| Compound | Symmetry | System | Functional | Remark | Result |
|---|---|---|---|---|---|
| H3PO4-mediated Al–N bond scission in the AlN model cluster AlCl2(H2O)-NH2 in water | - | 3 additional explicit H₂O, etchant at 1 mol L⁻¹, path starting with binding of the new group at the metal center | r²SCAN-D4/SMD//B3LYP-D4 | this method missed its lab check; includes the metal's uptake of water; the metal may hold too few waters | G<sub>rel</sub> of the product complex (25 °C, reference: infinitely separated reactants) -57.3 kJ mol⁻¹ |
| Si-face 4H-SiC(0001) with 1 ML of H in on-top sites | - | F atom (in HF, which has no bond to the surface; bonded to H; donating an H bond to F) of reacted F2 (split into F (on Si) and HF (with H from the slab, with no bond to the surface)), 1.02 nm⁻² coverage | PBEsol ΔSCF on r²SCAN+rVV10 geometries | other products may be lower | binding energy E<sub>b</sub> of the fluorine 1s level with respect to the vacuum level of the surface without adsorbates (calibrated to one measured line) 691.44 eV |
| fluorinated monoclinic ZrO2(-111), with 18.0 F per nm² | - | ligand transfer F* + AlH(CH3)2 → H* + AlF(CH3)2, which hands H to a top Zr atom (originally bonded to 5 F and 3 O), 1.33 nm² cell | rev-vdW-DF2//r²SCAN+rVV10 | r2SCAN+rVV10 missed its lab check on barriers; a higher saddle may lie on the way; a lower path may exist; the saddle may be that of another motion; the starting site has a lower form; the surface is metastable, as it has a lower form | intrinsic activation energy (relative to the adsorbed reactant) 0.67 eV; transition-state energy relative to the separated reactants -0.82 eV; transition-state energy relative to the adsorbed products 0.20 eV |
| a rearranged form of amorphous HfO2 with F, after replacing 1.7 O per nm² by 2 F each | - | 1.20 nm² cell | HSE06//r²SCAN+rVV10 | a rebuilt layer, which a real surface needn't reach; one patch of a glass that a learned potential made | highest occupied state of the slab's upper half relative to the vacuum level -8.53 eV; lowest unoccupied state in the upper half of the slab, referenced to the vacuum level -2.82 eV |
| cluster of 6 Pd atoms on Si(111) with each top Si atom bonded to one CH<sub>3</sub> | - | lowest-energy structure found, unreacted with the surface | r²SCAN+rVV10 | this method missed its lab check; may include a change of the surface itself; an atom lies within the surface; includes the cost of raising sunken adatoms to the surface; includes a change of depth between the clusters; rests on an intact structure that is metastable against reacting with the surface | adatom detachment energy (one atom, final state an isolated adatom) -7.15 eV |
| polar Pca2₁ phase of HfO<sub>2</sub> with 3.12 cat.% Y and F on 1.56% of anion sites | - | zero pressure, one Hf<sub>31</sub>YO<sub>63</sub>F SQS | PBEsol | - | mean strain-clamped static permittivity, electronic plus ionic 22.1; low-frequency dielectric constant along [100], the long axis, at constant strain 19.7; ε<sub>22</sub>^S (static) 24.3; static dielectric tensor component ε<sub>33</sub> at fixed strain, with 3 along the polar axis c 22.3 |
| cubic RuTi | Pm-3m | Sc impurity, chemical-potential range limited by precipitation of the pure elements or by vacancies forming spontaneously, without other compounds as competing phases | PBEsol on r²SCAN geometries | the same calculation in r2SCAN missed its lab check; this route is in doubt | Q (V_Ti mechanism, equilibrium, Ru-rich, from the most stable site) 4.85 eV; activation energy for Ti-vacancy-mediated diffusion at equilibrium under Ti-rich conditions, referenced to the most stable site 6.36 eV |
| Ru2Al3 | I4/mmm | free-standing 0.63 nm diameter [110] nanowire, 10 atoms per repeat, as Al6Ru4, 300 K, current along the wire | r2SCAN | not checked against measurements; magnetic here, unlike the bulk, perhaps spuriously | conductance in the ballistic limit 2.88 G₀; ballistic conductance normalised to cross-sectional area 0.720 ×10¹⁵ S/m²; ballistic conductance per unit area relative to bulk 1.40; σ/σ<sub>bulk</sub> in the constant relaxation time approximation with τ = τ<sub>bulk</sub> 1.26; majority-spin ballistic conductance fraction G<sub>maj</sub>/(G<sub>maj</sub> + G<sub>min</sub>) 38 % |
| α-cristobalite SiO2(101) with 4.9 single silanols per nm² | - | gain peak (mostly the C-H stretch of CH bonded to two C and Ru; the higher in wavenumber of 2 such) in the infrared difference spectrum (after less before, reacting groups only, field normal to the surface, 20 cm-1 line width) of the step Ru(chd)(CO)3 → Ru(chd)(CO)2* + CO (chd = 1,3-cyclohexadiene), 1.6 nm² cell | r²SCAN+rVV10 | not checked against measurements; the product may have lower forms | height-matched single-line IR intensity gained per simulation cell 3.4 km/mol |
| O vacancy near the interface of HfO2/SiO2 on Si(001) (model 2) | - | depth 4.6 Å into a-HfO<sub>2</sub> from the second SiO<sub>2</sub>–HfO<sub>2</sub> interface (interface 3), bonded to 3 Hf | HSE06 | one site in one model; one charge is only metastable; the glass itself may hold the carrier; not converged with the cell's size; a lower structure may be missing; this method missed its lab check | defect level (+2/+1) above E<sub>V</sub> of silicon 1.55 eV; thermodynamic transition level (+2/+1), energy below the conduction band minimum of Si -0.43 eV; (+2/+1) charge transition level above the a-HfO<sub>2</sub> VBM 4.63 eV; E<sub>c</sub> − E(+2/+1), amorphous HfO<sub>2</sub> 0.92 eV; (+2/+1) charge transition level above the a-SiO<sub>2</sub> VBM 5.14 eV; E<sub>c</sub> − E(+2/+1), amorphous SiO<sub>2</sub> 2.33 eV |
| α-quartz GeO<sub>2</sub> | P3<sub>1</sub>21 | V<sub>Ge</sub>-V<sub>O</sub> complex, q = -2 | r2SCAN | such values missed their lab check; an unsure alignment | initial-state chemical shift of the oxygen 1s binding energy for one atom 3.1 Å from the centre of the defect, referenced to the perfect lattice -1.18 eV; initial-state chemical shift of the oxygen 1s binding energy for one atom 3.5 Å from the centre of the defect, referenced to the perfect lattice -1.41 eV; initial-state chemical shift of the oxygen 1s binding energy for one atom 3.7 Å from the centre of the defect, referenced to the perfect lattice -1.65 eV; initial-state chemical shift of the germanium 2p binding energy for one atom 4.0 Å from the centre of the defect, referenced to the perfect lattice -0.75 eV; initial-state chemical shift of the oxygen 1s binding energy for one atom 4.5 Å from the centre of the defect, referenced to the perfect lattice -0.94 eV; initial-state chemical shift of the germanium 2p binding energy for one atom 4.5 Å from the centre of the defect, referenced to the perfect lattice -1.97 eV |
| a-In-Ga-O (cation ratio In:Ga = 1:5) | - | O atom (bonded to 3 Ga; 3.97 Å from the defect) at an O vacancy holding two H (charge +2; as one H on metal and a hydroxyl; the missing O was bonded to 3 Ga; nearest metals Ga at 1.9 Å, Ga at 1.9 Å, Ga at 3.1 Å, Ga at 3.8 Å and Ga at 3.9 Å) | r2SCAN | not checked against measurements; a learned potential made the glass; without the cell's charged background, about 0.2 eV higher per unit of positive charge; with the core hole its sign may differ | initial-state O 1s binding energy relative to the average for oxygen in the defect-free film 0.88 eV; ΔE<sub>B</sub>(O 1s, initial state) with respect to the same site in the defect-free cell 0.12 eV |
| wurtzite AlN | P6<sub>3</sub>mc | Mg<sub>Al</sub>-Si<sub>Al</sub> complex, charge +1, spin 1/2, about C1 symmetry, nucleus: Mg with 4 N at 1.98 to 2.24 Å, part of the defect, 2.24 Å from the atom with the most spin | r²SCAN on HSE06 geometries | the isotropic part lacks core polarization | isotropic hyperfine constant a(²⁵Mg) 6.70 MHz; b(²⁵Mg) = (A∥ − a)/2 -1.54 MHz |
| tellurium-doped 4H-SiC (P6_3mc) with [Te_C] = 3.8×10²⁰ cm⁻³ (0.781% of that sublattice) | - | neutral charge state, periodic dopant images, hexagonal site coordinated by 4 Si, cell held at the pristine r2SCAN lattice, point symmetry m (Cs), SOC neglected | LAK on r²SCAN geometries | not checked against measurements; another form is close in energy, and other methods may prefer it | valence-band shift ΔE<sub>v</sub> relative to the undoped crystal, aligned at the host cores -0.032 eV; valence-band-edge spectral weight after doping 83 %; atom-projected weight of Te at the valence band edge E<sub>V</sub> 4.3 %; ΔE<sub>C</sub> on doping (host-core aligned) -0.036 eV; conduction-band-edge spectral weight after doping 80 %; Te contribution to the conduction band minimum 1.7 % |
| thermal ALD of Mo<sub>5</sub>Si<sub>3</sub> on Si-terminated Mo<sub>5</sub>Si<sub>3</sub>(110) using MoBr<sub>4</sub> and then SiH<sub>3</sub>N(CH<sub>3</sub>)<sub>2</sub> | - | doses: 10 Pa for 2 s then 100 Pa for 10 s, with 5 s purges | a mean-field microkinetic model on optB88-vdW//rev-vdW-DF2 (worse than guessing on published processes) | this model missed its lab check; growth from the precursor alone may be false; some by-products' volatility is assumed; no growth of Mo5Si3, with solid C favoured; that may be false, as this functional puts deposition too far uphill; not yet steady; the outcome rests on a by-product's vapour pressure, which is very unsure | net Mo deposition per ALD cycle at 400 °C 0.14 atoms/nm²; net Si deposition per ALD cycle at 400 °C 0.28 atoms/nm² |
| tetragonal NbAl<sub>3</sub> | I4/mmm | tantalum diffusion by exchange with a vacancy, Al-site species + V_Al pair, chemical-potential range cut off by elemental precipitation or spontaneous vacancies, stability against other compounds not imposed | r2SCAN | this method missed its lab check; an upper bound; diffusion in real samples may be far faster | diffusion activation energy at the equilibrium vacancy concentration under Nb-rich conditions 2.76 eV; diffusion activation energy at the equilibrium vacancy concentration under Al-rich conditions 3.40 eV |
| pristine (100) face of TiN | - | ordered monolayer of C6H6O (R-OH → RO* + ½ H2, R = phenyl), 4.48 molecules per square nanometre, with 2 in the computational cell | optB88-vdW on rev-vdW-DF2 geometries | not checked against measurements; noisy by about 0.05 eV | bare-surface work function Φ<sub>0</sub> 3.19 eV |
| monolayer boron phosphide on a polar monolayer of CuInP2Se6 | - | 2×2 on 1×1 cells, the polar layer strained to fit, the polar layer's dipole towards boron phosphide, which lies on its side with the Cu | HSE06 on r²SCAN+rVV10 geometries | not checked against measurements | minus the ionisation energy measured to the vacuum above, at K in the supercell's folded Brillouin zone -5.457 eV; wavefunction weight on layer 1 from the bottom at the valence band edge E<sub>v</sub> 5 %; wavefunction weight on layer 2 from the bottom at the valence band edge E<sub>v</sub> 95 %; conduction band minimum relative to the vacuum above (at K in the supercell's folded zone) -4.154 eV; proportion of the conduction-band-edge state localised in layer 1 from the bottom 8 %; proportion of the conduction-band-edge state localised in layer 2 from the bottom 92 % |
| reaction SiH2Cl2* → SiH2Cl* + Cl* on Si-terminated MnP-type RhSi(011) (axes b < a < c) precovered with 8.8 Cl per nm² | - | periodic surface cell of 1.58 square nanometres | harmonic transition-state theory on optB88-vdW//rev-vdW-DF2 | the same calculation in rev-vdW-DF2 missed its lab check on clean surfaces' barriers | log10 of the forward rate coefficient in s⁻¹ at 200 °C -7.2; log10 of the forward rate coefficient in s⁻¹ at 300 °C -3.9; log10 of the forward rate coefficient in s⁻¹ at 400 °C -1.6; log10(reaction probability per collision from the gas) at 300 °C, site blocking by the layer ignored -16.4 |
| Ru-site Au in amorphous Ru<sub>46</sub>W<sub>28</sub>N<sub>26</sub> | - | site average | RPBE on r²SCAN geometries | not checked against measurements; a learned potential made the glass; only 1 site gave a value; sites were chosen for an easy hop of the host's atom | binding energy with an adjacent ruthenium vacancy, positive when binding is favorable 0.59 eV; migration barrier into a neighboring Ru vacancy 0.32 eV |
| Cl/GaN(10-10) with 12.2 Cl atoms nm⁻² adsorbed on the originally clean surface | - | in-plane supercell area: 0.99 nm2 | r²SCAN+rVV10 | a rebuilt layer, which a real surface needn't reach | q_Ga from Bader analysis before modification, averaged over surface Ga that will bond to 1 added Cl 1.61 e; mean net atomic charge (Bader) after modification, surface Ga with 1 added Cl neighbours 1.68 e; initial mean bond distance to back-bonded N neighbors, intact bonds, for surface Ga that takes up 1 added Cl 1.914 Å; avg. Ga-N back bond length, modified surface, intact bonds, surface Ga with 1 added Cl 1.975 Å |
| cubic AlAs | - | Al<sub>As</sub> defect, total magnetic moment 0 μB for q = +4 and 1 μB for q = +3 | HSE06 | one charge is never the lowest (negative U); such values missed their lab check | FWHM at 0 K of the luminescence from electron capture by a centre of charge +4 0.21 eV |
| diamond-cubic Ge | - | In<sub>Ge</sub>-V<sub>Ge</sub> complex, at the measured lattice, charge 0, spin 1/2, about C2h symmetry, nucleus: Ge with 4 Ge at 2.45 to 2.49 Å, 2.49 Å from the atom with the most spin, mean of 2 alike | r²SCAN on HSE06 geometries | probably depends on the cell's size; sensitive to the k-mesh | net unpaired spin inside the atomic Voronoi polyhedron 0.010 electrons |
| gas-phase dissociative ionization e⁻ + TePhCl → TePh⁺ + Cl + 2 e⁻ | - | - | r²SCAN-D4//ωB97X-D3(BJ) | not checked against measurements | E<sub>th</sub> (thermochemical, 0 K) 10.37 eV |